Simulation summary

[optB88-vdW//rev-vdW-DF2] cyclo[C(CH2CH3)(O)CHCHCHCH](ad) → C5H4Et(ad) + O(ad) on iridium (211) (remark: not checked against measurements): reaction energy at infinite separation of the adsorbed species = -0.93 eV
[HSE06 on r2SCAN geometries] hexagonal GaN (gallium nitride) (P63mc), Ga-site B at the (11-20) prism-plane stacking fault, with a shift of 1/2[1-101], charge 0 (remark: not checked against measurements): segregation energy at the site closest to the fault plane (negative = bound) = -0.090 eV, ΔE_seg (most favorable site near the fault, negative = segregation favored) = -0.283 eV
[r2SCAN] amorphous In-Ga-Zn oxide (In:Ga:Zn = 2:1:1), Ga atom (bonded to 4 O; 2.78 Å from the defect) at an O vacancy holding two H (charge 0; as two H on metals; the missing O was bonded to 1 In, 1 Ga and 1 Zn; nearest metals Zn at 1.5 Å, Ga at 2.0 Å, In at 2.2 Å, Ga at 2.8 Å and Zn at 3.7 Å) (remark: not checked against measurements; a learned potential made the glass; with the core hole its sign may differ): Ga 1s BE shift (initial state only) vs. mean Ga BE of the defect-free film = 0.19 eV, initial-state chemical shift of the Ga 1s XPS binding energy from the same atom's defect-free value = -0.02 eV
[r2SCAN] amorphous InGaZnO4 of low density (4.75 g/cm³), O atom (bonded to 2 In, 1 Ga and 1 Zn; to 1 In, 1 Ga and 2 Zn without the defect; 2.63 Å from the defect) at interstitial H (charge -1; as a hydroxyl; nearest metals Zn at 2.4 Å, In at 2.7 Å, In at 2.8 Å, Zn at 2.9 Å and In at 2.9 Å) (remark: such values missed their lab check; a learned potential made the glass; metals trap two of the electrons, and in HSE06 such forms are almost never as stable as charge +1; includes a lasting rearrangement of the glass): ¹⁷O quadrupole coupling C_Q (eQV_zz/h) = 2.09 MHz, electric field gradient asymmetry parameter = 0.47
[LAK on r2SCAN geometries] As-substituted 4H-SiC (P63mc, 2.08% of Si atoms replaced, dopant density 1.0×10²¹ cm⁻³), periodic array of neutral dopants, site beside 4 C (quasi-cubic), at the undoped r2SCAN lattice, site symmetry 3m, no spin-orbit coupling (remark: not checked against measurements; another form is close in energy, and other methods may prefer it): VBM shift upon doping, with host-core alignment = -0.033 eV, unfolded spectral weight of the valence band maximum = 99 %, percentage contribution of arsenic to the valence band maximum (VBM) = 0.3 %, CBM energy of the doped crystal relative to the pristine CBM, after alignment at the host cores = -0.072 eV, spectral weight PKm(k) of the conduction band edge state = 99 %, projection of the CBM state onto As = 4.2 %
[RPBE//r2SCAN+rVV10] MgF2(110), ligand transfer F* + Hacac → acac* + HF, which hands acac to a top Mg atom (originally bonded to 5 F), 1.58 nm² cell (remark: r2SCAN+rVV10 missed its lab check on barriers; a lower path may exist; no saddle was found; the product has a lower form): reaction barrier with respect to the adsorbed reactant = 1.71 eV
[RPBE on rescaled r2SCAN geometries] cubic NiSi2 (nickel disilicide) (Fm-3m), unsupported (111) film with a thickness of 1.24 nm, made, 12 atomic layers, both faces Si-terminated and cut 0.78 Å above the next Ni layer, with 8 Cl atoms/nm² adsorbed in an ordered layer on the top face: density of states at the Fermi energy per conductor atom = 0.286 states/(eV atom)
[r2SCAN+rVV10] SiPh(OMe)3 adsorbed on amorphous SiO2 with 4.1 OH per nm², coverage 0.69 per nm², intact (remark: one small patch, and a learned potential made the glass; the surface is metastable, as it has a lower form): surface preparation energy (distortion to the adsorption geometry) = 0.20 eV, adsorbate deformation energy = 0.13 eV, interaction term of the adsorption energy, with adsorbate and surface in their deformed geometries = -1.78 eV, nonlocal vdW term of the adsorption energy = -0.67 eV